Simulation summary

crystal	space group	theory	mass that the first step takes up as Cu [%]
Lu2Ni5B4	C2/m	DFT (r2SCAN)	5.1
InHf3N2	P6_3/mmc	DFT (r2SCAN)	18.7